Computed values

compound & space group & system & functional & remark & result \\
\hline
NbNi$_4$ & I4/m & - & r²SCAN+rVV10 & - & density of states within about 0.2 eV of the Fermi energy 1.137 states/eV per atom; unscreened plasma energy averaged over polarisation directions 2.894 eV; intraband plasma energy for polarisation parallel to the basal plane 2.993 eV; intraband plasma frequency ω$_p$ (E ∥ c) 2.683 eV; (ρλ)_avg over directions 12.84 10⁻¹⁶ Ω m²; in-plane ρλ product 12.97 10⁻¹⁶ Ω m² \\
CoIn2Cu & P4/mmm & - & r2SCAN & not the ground state & density of states within about 0.2 eV of the Fermi energy 0.349 states/eV per atom; Fermi velocity averaged over the Fermi surface 6.360 10⁵ m/s; spin polarization near the Fermi level -28.73 %; highest spin magnetic moment among all atomic sites 1.151 Bohr magnetons \\
V2S3 & R-3c & at 4 GPa & r2SCAN & - & density of states within about 0.2 eV of the Fermi energy 0.531 states/eV per atom \\
NbVFe & Imma & under biaxial strain of -1.2% in the (010) plane & BLYP & - & density of states within about 0.2 eV of the Fermi energy 1.264 states/eV per atom \\
ZrSe & P4/nmm & - & HSE06 & - & density of states within about 0.2 eV of the Fermi energy 0.531 states/eV per atom; Fermi velocity averaged over the Fermi surface 3.037 10⁵ m/s \\
PtMnTe$_4$ & P2/m & - & LDA & not the ground state & density of states within about 0.2 eV of the Fermi energy 0.624 states/eV per atom; spin polarization near the Fermi level -20.61 %; highest spin magnetic moment among all atomic sites 3.007 Bohr magnetons \\
Nb$_2$CdCl$_6$ & C2/m & - & r²SCAN+D3(BJ)+SOC & - & density of states within about 0.2 eV of the Fermi energy 0.305 states/eV per atom \\
D03 Cu$_3$Al & - & +2% uniaxial deformation along [001] & LDA & - & density of states within about 0.2 eV of the Fermi energy 0.255 states/eV per atom; Fermi velocity averaged over the Fermi surface 12.21 10⁵ m/s \\
Mn$_5$Si & Cmmm & pressure: 6 GPa & OFR2 & - & density of states within about 0.2 eV of the Fermi energy 1.088 states/eV per atom; spin polarization near the Fermi level 36.63 %; highest spin magnetic moment among all atomic sites 2.186 Bohr magnetons \\
Hf4RhCd & P4/mmm & - & PBEsol & - & density of states within about 0.2 eV of the Fermi energy 0.681 states/eV per atom; Voigt–Reuss–Hill shear modulus 51.75 GPa; Hill Young's modulus E$_H$ 136.9 GPa; elastic stiffness c11 203.8 GPa; elastic stiffness c12 89.48 GPa; elastic stiffness c13 112.9 GPa \\
CoGeN2 & P63/mmc & - & LDA & - & density of states within about 0.2 eV of the Fermi energy 0.803 states/eV per atom \\
Ag$_2$Al$_3$ & P$\bar{3}$m1 & - & PBEsol+SOC & - & density of states within about 0.2 eV of the Fermi energy 0.315 states/eV per atom \\
ordered Mg$_{0.75}$Cd$_{0.25}$ & Pm$\bar{3}$m & - & WC & - & density of states within about 0.2 eV of the Fermi energy 0.414 states/eV per atom \\
WMoGe$_2$Si$_2$ & Amm2 & - & PBEsol & - & density of states within about 0.2 eV of the Fermi energy 0.138 states/eV per atom; Voigt–Reuss–Hill shear modulus 171.3 GPa; Hill Young's modulus E$_H$ 402.2 GPa; unscreened plasma energy averaged over polarisation directions 2.432 eV; (ρλ)_avg over directions 51.37 10⁻¹⁶ Ω m²; VRH Poisson's ratio 0.174 \\
ZrVC$_2$ & P6$_3$/mmc & - & BLYP & - & density of states within about 0.2 eV of the Fermi energy 0.523 states/eV per atom \\
SrAuSb & P$\bar{6}$m2 & - & LDA & - & density of states within about 0.2 eV of the Fermi energy 0.277 states/eV per atom; Fermi velocity averaged over the Fermi surface 4.107 10⁵ m/s \\
V$_4$ZnAlC$_2$ & P$\bar{6}$m2 & - & OFR2 & - & density of states within about 0.2 eV of the Fermi energy 0.606 states/eV per atom \\
BaPd2Sn2 & C2/m & +2.4% uniaxial strain along [100], other dimensions held & r2SCAN & - & density of states within about 0.2 eV of the Fermi energy 0.517 states/eV per atom; E(ε) − E(0) 3.087 meV atom⁻¹; axial stress under uniaxial loading (tensile positive) 1.624 GPa \\
TiAuIn$_2$ & P4/mmm & - & HSE06 & - & density of states within about 0.2 eV of the Fermi energy 0.462 states/eV per atom; Fermi velocity averaged over the Fermi surface 5.237 10⁵ m/s \\
CaPdAl$_6$ & P4/mmm & under biaxial strain of -2.4% in the (001) plane & SG4 & - & density of states within about 0.2 eV of the Fermi energy 0.311 states/eV per atom; mean in-plane stress σ$_∥$ (positive = tensile) -2.464 GPa \\
CoGe$_2$N$_2$S$_2$ & C2/m & pressure: 2 GPa & N12 & - & density of states within about 0.2 eV of the Fermi energy 0.374 states/eV per atom \\
TiNbWAg & Pmmm & constrained to the TiNbWRu lattice & TM & - & density of states within about 0.2 eV of the Fermi energy 0.834 states/eV per atom; Fermi velocity averaged over the Fermi surface 3.911 10⁵ m/s \\
RuRh$_4$Co$_5$ & P4/mmm & - & HSEsol & - & density of states within about 0.2 eV of the Fermi energy 0.369 states/eV per atom; spin polarization near the Fermi level -63.81 %; highest spin magnetic moment among all atomic sites 2.391 Bohr magnetons \\
Mg$_4$LaAg & P4/mmm & constrained to the Mg$_4$ScAg lattice & SCAN+rVV10 & - & density of states within about 0.2 eV of the Fermi energy 0.514 states/eV per atom \\
Pt$_2$Cu$_5$Ni & I4/mmm & - & PBEsol & doubtful: the average over energy may be far from the value at the Fermi level itself, and can even change the other way & density of states within about 0.2 eV of the Fermi energy 0.785 states/eV per atom \\
VSi & P2$_1$3 & - & LDA & - & density of states within about 0.2 eV of the Fermi energy 0.497 states/eV per atom \\
Heusler ScPd2Sn & Fm-3m & - & OFR2 & - & density of states within about 0.2 eV of the Fermi energy 0.467 states/eV per atom; Fermi velocity averaged over the Fermi surface 5.124 10⁵ m/s \\
HfGe2 & P6222 & - & LDA & - & density of states within about 0.2 eV of the Fermi energy 0.361 states/eV per atom \\
φ-AgIn$_2$ & I4/mcm & under biaxial strain of -1.5% in the (110) plane & r2SCAN & - & density of states within about 0.2 eV of the Fermi energy 0.378 states/eV per atom; E(ε) − E(0) 0.926 meV atom⁻¹; mean in-plane stress σ$_∥$ (positive = tensile) -0.579 GPa \\
hcp Al & - & under +2.4% shear between [1$\bar{1}$00] and [0001] & r2SCAN & - & density of states within about 0.2 eV of the Fermi energy 0.387 states/eV per atom; Fermi velocity averaged over the Fermi surface 15.06 10⁵ m/s; E(ε) − E(0) 1.481 meV atom⁻¹; stress in shear 0.854 GPa \\
NbRuSi$_2$ & P4/nmm & - & HSE06 & - & density of states within about 0.2 eV of the Fermi energy 0.469 states/eV per atom; Voigt–Reuss–Hill shear modulus 98.47 GPa; Hill Young's modulus E$_H$ 247.7 GPa; elastic stiffness c11 269.1 GPa; elastic stiffness c12 133.3 GPa; elastic stiffness c13 105.7 GPa \\
Zr$_2$RuRh & Fm$\bar{3}$m & - & SG4 & - & density of states within about 0.2 eV of the Fermi energy 0.757 states/eV per atom; Fermi velocity averaged over the Fermi surface 3.906 10⁵ m/s; Voigt–Reuss–Hill shear modulus 45.31 GPa; Hill Young's modulus E$_H$ 125.9 GPa; elastic stiffness c11 227.4 GPa; elastic stiffness c12 169.2 GPa \\